First-principles data

* CoSrSi in P4/nmm, #129, (100)-oriented surface, 3.9 Å film: r2SCAN+rVV10 surface formation energy 1.30 J m⁻²